First-principles data

CoRhMo2 (P4/mmm, #123), W substituting for Mo, 1 in every 16 substituted by GGA-PBEsol → substitution energy E_sub 0.02 eV
4Hb-TaS2 (P6_3/mmc, #194), Al substituting for Ta (site 1 of 2), 1 in every 12 substituted by HSE06+D3(BJ) → density of states within about 0.4 eV of the Fermi energy 0.385 states/eV per atom
In2ScN3(11-20) surface (P3m1, #156), film 5.2 angstroms in thickness by r²SCAN → calculated smallest direct gap 0.929 eV
AgCa2(10-10) surface (P-62m, #189), film 14.1 angstroms in thickness by r²SCAN → WF 2.70 eV
ordered CaMg0.25Zn0.75 (I4/mmm, #139) by r²SCAN → cell volume per atom 25.9 A^3/atom
Zn2AuZr, (110) film, approximately 9 Å thick, with Ag on the outermost Zn sites by GGA-PBEsol → density of states within about 0.2 eV of the Fermi energy 0.625 states/eV per atom
Ni3ZnMg4O8 (P-6m2, #187) by HSE → magnetic moment 0.38 μB/atom
YSc2Cu (Cmcm) by r²SCAN → a-axis length 4.655 Å, b lattice parameter 11.05 Å, c 7.212 Å
Ni8N (Fm-3m), Fe substituting for Ni (13-fold site), 1 in 32 by r²SCAN → a-axis length 7.156 Å, average distance from the dopant site to its nearest neighbor 1.904 Å, relative change in volume per atom 0.385 %
RuPt4Pd (P4/mmm), (110) surface, 3.9 Å film by r2SCAN+D3(BJ) → E_surf 2.63 J/m2
LaYO3 (P-6m2) by GGA-PBEsol → a-axis length 6.112 Å, c 3.125 Å, volumetric mass density 4.531 g/cm³, average nearest-neighbor distance 2.320 Å, mean Y–neighbor distance (6 nearest neighbors) 2.294 Å
CoFe4 (Fmmm, #69) by HSE → density of states within about 0.2 eV of the Fermi energy 0.367 states/eV per atom, near-EF spin polarization -47.08 %, maximum site-projected spin moment 2.940 μB
Rb2LiTiCl6 (P-3m1), (10-10) surface, 6.0 Å film by HSE12s → E_surf 0.10 J/m2
BiAcK2Se4 (P2/m, #10), neutral interstitial Se, supercell of 32 atoms by ωB97X → calculated largest energy gap near the Fermi level 6.516 eV, calculated occupied-unoccupied gap 6.516 eV
ordered Si0.5Ge2.5N4 (Pm, #6) by HSE → calculated largest energy gap near the Fermi level 4.129 eV, calculated occupied-unoccupied gap 4.129 eV
Zn2MgSe3(1 0 0) surface (I-4m2, #119), film 6.1 angstroms in thickness by HSE → E_surf 0.43 J/m2
PdSrBa2 (Immm, #71) by r²SCAN → cell volume per atom 48.9 A^3/atom
CaCsAt3 (Cmcm, #63) by LAK (remark: doubtful: it includes the strain energy of another functional's geometry) → E_form -1.78 eV per atom
AlIn3N3As (Pm, #6), P substituting for As, 1 in every 4 substituted by LDA (remark: doubtful: the cells may differ in a second way, such as a distortion that only some of them made, so their differences needn't come from the stated change) → density of states within about 0.4 eV of the Fermi energy 0.066 states/eV per atom
Cu4Ni4Rh(1 1 0) surface (I4/mmm, #139), film 10.7 angstroms in thickness by GGA-PBEsol → E_surf 2.15 J/m2
YScIrNi (F-43m) by GGA-PBEsol → density of states within about 0.2 eV of the Fermi energy 0.533 states/eV per atom, average Fermi velocity 5.808 10⁵ m/s, Hill-averaged shear modulus GH 42.04 GPa, VRH Young's modulus 113.9 GPa, c11 177.0 GPa, c12 108.2 GPa
InIr4Ca2Ge3 (C222, #21), Ni substituting for Ir (site 1 of 3), 1 in every 12 substituted by GGA-PBEsol → substitution energy E_sub 0.44 eV
SnCo4Sc5 (P4/mmm, #123) by N12 (remark: doubtful: it includes the strain energy of another functional's geometry) → E_form -0.42 eV per atom
ZrNi2Si2 (I4/mmm), Ge substituting for Ni, 1 in 10 by mBEEF (remark: doubtful: it includes the strain energy of another functional's geometry) → substitution energy E_sub 2.14 eV